Calculated properties

| Formula | Symmetry | System | Functional | Remark | Substitution energy E_sub [eV] |
|---|---|---|---|---|---|
| RbSe | P31m | Bi substituting for Se (site 2 of 2), 1 in 18 | MACE-MPA-0 (machine-learned potential) | - | 1.5 |
| Li5HF4 | R-3m | Zn substituting for Li (site 2 of 3), 1 in 20 | PBEsol | - | 3.7 |
| SrAg₃Se₃ | R3̄ | substitutional gold on the silver site (Au_{Ag}), site fraction 1/12 | r²SCAN | - | 0.4 |
| YGaAl₂ | P4/mmm | substitutional zinc on the aluminum site (Zn_{Al}), site fraction 1/16 | PBEsol | - | 0.1 |
| CsLiFeS2 | Cmme | Br substituting for S, 1 in 12 | PET-OMat-S+D3(BJ) (machine-learned potential) | - | 0.3 |
| Zr₅Te₄ | I4/m | substitutional ruthenium on the zirconium site (Ru_{Zr}) (12-fold site), site fraction 1/15 | r2SCAN+rVV10 | - | 1.2 |
| Ga₈P₃As₄Sb | Pm | substitutional tin on the arsenic site (Sn_{As}) (site 2 of 4), site fraction 1/8 | HSE06 | doubtful: it includes the strain energy of another functional's geometry | 2.0 |
| TaAs | I4₁md | substitutional lead on the tantalum site (Pb_{Ta}), site fraction 1/18 | PET-OMat-S (machine-learned potential) | - | 4.0 |
| Pt4Cu2Al9 | P3m1 | Hg substituting for Al (site 6 of 9), 1 in 27 | PET-OMat-S (machine-learned potential) | - | 1.2 |
| ScPd₅As | P4/mmm | substitutional aluminum on the arsenic site (Al_{As}), site fraction 1/4 | PBEsol | - | -0.7 |
| chalcopyrite CuGaTe₂ | I4̄2d | substitutional antimony on the gallium site (Sb_{Ga}), site fraction 1/10 | AM05 | doubtful: it includes the strain energy of another functional's geometry | 1.7 |
| MnGaGe | P4/nmm | substitutional copper on the germanium site (Cu_{Ge}), site fraction 1/8 | r²SCAN | doubtful | 0.3 |
| In₂Ga₂S₃Te₃ | - | substitutional selenium on the sulfur site (Se_{S}) (site 1 of 3) in a sheet, site fraction 1/6 | SCAN+rVV10 | doubtful: it includes the strain energy of another functional's geometry | 0.2 |
| Pt₃In₂ | P6₃/mmc | substitutional strontium on the indium site (Sr_{In}) (site 1 of 3), site fraction 1/16 | PET-OMat-S (machine-learned potential) | - | 0.1 |
| Ba2MgRuO6 | Fm-3m | Os substituting for Ru, 1 in 4 | r2SCAN-L | not the ground state; doubtful: it includes the strain energy of another functional's geometry | -0.8 |
| CuZn3InS5 | P1 | Si substituting for In (site 1 of 2), 1 in 4 | r2SCAN+D3(BJ)-ATM | - | 2.0 |